Crystal & Space group & Method & Density of states within about 0.2 eV of the Fermi level [states/eV per atom] \\
\hline
W$_{3}$Ta$_{2}$ & P4/mmm, tetragonal & HSE12 & 0.481 \\